Compound	Symmetry	System	Method	Result	measured
MgPbO₂	-	ultrathin sheet, +3% in-plane biaxial strain	PBE0@PBE	theoretical VBM–CBM gap 4.33 eV	-
cubic antiperovskite Na₃OI	-	-	PBE	theoretical Eg^dir 1.996 eV	-
β-silicon nitride	-	(11-20) in-plane biaxial strain of +3%	PBEsol	unit-cell parameter c 2.998 Å; density 3.062 g/cm³; ⟨dNN⟩ 1.750 Å; shortest center-to-vertex distance in the Si coordination polyhedron 1.743 Å; maximum distance from Si to its first-shell neighbors 1.782 Å; relative change in the (11-20) interplanar spacing -2.221 %	unstrained Si3N4 (β, P63/m): a = 7.604, c = 2.908 Å, density 3.187 g/cm³ (theoretical density from lattice)
LiTi₃S₆	P-3m1	-	PBE+D3(BJ)	density of states N(E) averaged over approximately EF ± 0.2 eV 0.360 states/eV per atom; Hill-averaged shear modulus GH 39.75 GPa; Hill Young's modulus EH 95.60 GPa; elastic tensor component C11 156.5 GPa; elastic tensor component C12 32.57 GPa; elastic tensor component C13 15.00 GPa	-